First-principles data

PBEsol ΔSCF on r²SCAN+rVV10 geometries gives a C atom (bonded to H, 2 C and Hf, and to Ru of the surface) of intact adsorbed Hf(MeCp)2Me(OMe) on clean Ru(0001) (θ = 0.63 nm⁻²) (remark: not checked against measurements; partly dissociated, with a bond stretched by over 18%; at best metastable, as a reacted form is lower) a core-level C 1s binding-energy shift (relative to C bonded to H, 2 C and Hf in gaseous Hf(MeCp)2Me(OMe), a mean over 4 such atoms, after adding the adsorbate-free surface's work function) of -0.11 eV.
PBE0-D3(BJ)//ωB97X-D3(BJ) predicts that the gas-phase dissociative ionization e⁻ + SbCl3(NMe3) → SbCl2(NMe3)⁺ + Cl + 2 e⁻ (remark: not checked against measurements) has a thermochemical threshold Eth(0 K) of 9.49 eV.
r²SCAN on HSE06 geometries predicts that F replacing O next to Nb replacing Hf in baddeleyite-type hafnia (charge 0, spin 1, on the O site with 3 Hf at a mean 2.08 Å, about C1 symmetry, nucleus: F with 2 Hf at 2.12 to 2.23 Å and 1 Nb at 2.22 Å, part of the defect, 2.22 Å from the atom with the most spin) (remark: in a test radical the isotropic part was over 25% off the all-electron value) has an a_iso(¹⁹F) of 16.1 MHz and an anisotropic hf coupling A_aniso of ¹⁹F (A∥ = A_iso + 2A_aniso) of 10.6 MHz.
ωB97M-V/C-PCM//B3LYP-D4 predicts that Si-O bond cleavage in Si(OH)3-OH by NH3 in aqueous solution (associative pathway, 3 additional explicit waters, etchant concentration 1 mol/L) (remark: this method missed its lab check) has a relative Gibbs energy of the post-reaction complex (25 °C, separated reactants as zero) of 85.1 kJ/mol.
RPBE//r²SCAN+rVV10 predicts that the reaction O-H* + O-ZnCl* → (O)2Zn* + HCl (later ligand exchange; following O-H* + ZnCl2 → O-ZnCl* + HCl; the grafted Zn is bonded to one O and one OH of the surface) on amorphous SiO2 with a surface OH concentration of 4.1 per nm² (1.45 nm² simulation cell) (remark: r2SCAN+rVV10 missed its lab check on barriers; a lower path may exist; may be largely strain; one patch of a glass that a learned potential made; the saddle may be that of another motion) has an activation barrier of 1.72 eV, a reverse activation energy from the adsorbed products of 0.14 eV and an overall energy barrier including desorption (largest rise from any state to a later one) of 1.75 eV.
PBEsol on r²SCAN+rVV10 geometries gives an M-phase (P21/c) Hf0.5Zr0.5O2 (-111) film with 6 layers of metal ions and vacuum on both sides (Hf and Zr in alternate planes, bare, doped with 1 Ta for Hf and 1 N for O per 44 Å² cell, dopants in the second cation layer) (remark: not checked against measurements) an E_sol (monoclinic TaON consumed, monoclinic HfO2 released) of 0.300 eV per Ta and a vacuum-level offset of the doped film minus that of the undoped film (dopant-side face relative to the opposite face) of 0.09 eV.
harmonic transition-state theory on rev-vdW-DF2 predicts that the reaction Ir(EtCp)(chd)* → Ir(cyclo[CH2CHCHCHCHCH])(EtCp)* + H* on Ir(111) precovered with 5.6 NH per nm² (1.61 nm² cell, chd: 1,3-cyclohexadiene) (remark: this method missed its lab check on clean surfaces' barriers; the layer rearranges into a lower form than its reference; counts from the reactant's rearranged layer; the search may have missed a lower arrangement of the layer; may be too fast, as any rise to the separated fragments isn't counted) has a log10(kf/s⁻¹) at 200 °C of 2.3, a log10(kf/s⁻¹) at 300 °C of 4.2 and a log10(kf/s⁻¹) at 400 °C of 5.5.
harmonic transition-state theory on RPBE//rev-vdW-DF2 gives the reaction HCl* → Cl* + H* on Si-terminated PtSi(011) (axes b < a < c) precovered with 6.3 Cl per nm² (periodic surface cell of 1.58 square nanometres) (remark: the layer rearranges into a higher form than its reference, and a lower one may exist; the surface itself rearranges) a log10 of the site-normalized backward rate constant in s⁻¹ at unit coverages, 300 °C of 6.4.
r²SCAN on HSE06 geometries predicts that Nb on Ga's site in wurtzite GaN (P63mc) (charge +1, spin 1/2, about C1 symmetry) has a total spin-up minus spin-down population of the Ga atoms of 0.10 electrons, a total spin-up minus spin-down population of the N atoms of 0.17 electrons and a total spin-up minus spin-down population of the Nb atoms of 0.73 electrons.
HSE06 gives Cr replacing Hf in ordered Hf0.5Zr0.5O2 (No. 7) (spin state with total moment 2 μB for defect charge 0 and 3 μB for defect charge -1) (remark: such values missed their lab check) a reorganisation energy λ for q = 0, starting at the q = -1 equilibrium geometry of 1.15 eV, a S (q = 0, from the q = -1 geometry) of 25, an effective vibrational energy ħΩ of the charge 0 state along the 0/-1 configuration coordinate of 40 meV, a reorganisation energy λ for q = -1, starting at the q = 0 equilibrium geometry of 1.37 eV, a S (q = -1, from the q = 0 geometry) of 33 and an effective vibrational energy ħΩ of the charge -1 state along the 0/-1 configuration coordinate of 36 meV.
ωB97X-D3(BJ) gives the TS of the silylation VCl4(g) + SiH2Cl2(g) → V(SiHCl2)Cl3(g) + HCl(g) (along the doublet reaction coordinate) (remark: spin-contaminated) a d(V–Cl) of the breaking bond of 2.43 Å, a Mayer bond order for the V-Cl bond being cleaved of 0.61, a d(H–Si) of the breaking bond of 1.94 Å, a Mayer bond order for the H-Si bond being cleaved of 0.19, an incipient V–Si bond distance of 2.79 Å and a Mayer bond order of the forming V-Si bond of 0.42.
HSE06 predicts that Ge dangling bond back-bonded to two Ge and one O near the HfO2/Ge(001) interface (0.4 Å into the Ge from interface 2, the lower (001) face of Ge against HfO2, total charge 0, reaction: Ge• + H2O → Ge-OH + H) (remark: one path at one site in one model; the released atom ends up bonded, not free; may include a change elsewhere in the stack; the climb out of an intermediate well exceeds this barrier; more than one step, with one saddle converged; not checked against measurements) has a reverse reaction barrier of 0.32 eV.